Computed values

BeMgO2 in P3m1, (11-20) surface, 6.1 Å film by HSE06@PBE -> ionization energy 7.0 eV
WTaC (11-20) surface in P3m1, 6.1 Å slab by DFT-PBEsol -> work function Φ 4.1 eV
In2AlPSb2 in Cm, (010) surface, 8.8 Å film by hybrid DFT (HSE06) -> ionization energy 5.4 eV
cubic perovskite strontium stannate by DFT-PBE (remark: doubtful) -> static ε_r 91; vs measured: SrSnO3 (Pnma): static permittivity 12 (ceramic)
Ga6As5Sb in R3 by PET-OMAD-S (machine-learned potential) -> bulk modulus K 60 GPa
Rh2YSi2 (100) surface in I4/mmm, 8.0 Å slab by DFT (LDA) (remark: doubtful) -> electronic density of states near the Fermi level (within about 0.2 eV) 0.596 states/eV per atom
Ti2Ba2S5O in I4/mmm by TPSS (remark: doubtful: it includes the strain energy of another functional's geometry) -> enthalpy of mixing ΔH_mix from the Pm-3m end members BaTiO3 and BaTiS3 37.22 meV/atom
cubic lithium bismuthide by r²SCAN+D4 -> theoretical maximum gap around the Fermi energy 0.725 eV, theoretical energy gap between occupied and unoccupied states 0.725 eV; vs measured: band gap 0.7 eV (thermal gap)
WS3 in P4/ncc by r²SCAN+D3(BJ) -> ΔH_f -0.5 eV/atom
MoNbS4 in P-6m2, In_Nb center, 1 of 4 replaced by SevenNet-0 (machine-learned potential) (remark: doubtful: it includes the strain energy of another functional's geometry) -> ΔE_sub 3.4 eV
CuAuGe2 (10-10) surface in P-3m1, 3.4 Å slab by DFT-PBE -> average nearest-neighbor distance 2.466 Å, film thickness measured between the outermost atomic centers 1.552 Å, smallest interatomic separation 2.422 Å
GeC7 in P-43m by DFT-PBEsol (remark: doubtful: it includes the strain energy of another functional's geometry) -> mixing energy relative to C and Ge in the Fd-3m structure 717.7 meV/atom
ZnGa2O4 in I41/amd, Au substituting for Zn, 1 in 4 by PW91 (remark: doubtful: it includes the strain energy of another functional's geometry) -> ΔE_sub 5.3 eV
Pt2Mo in Immm, Pt_Mo^× center, cell size N_atoms = 27 by DFT-PBEsol -> electronic density of states near the Fermi level (within about 0.4 eV) 0.669 states/eV per atom
TiTa2Ge2Si4 in C222 by SevenNet-l3i5 (machine-learned potential) -> G_Hill 73.73 GPa, VRH-averaged elastic modulus E 189.3 GPa, Γ-point frequency of the computational cell's topmost phonon branch 364.6 cm^-1, enthalpy of mixing ΔH_mix from the C222 end members Ta3Ge2Si4 and Ti3Ge2Si4 -1.117 meV/atom
SnGeO4 in Cmmm by vdW-DF-cx -> theoretical smallest valence-to-conduction band gap at the same k-point 0.420 eV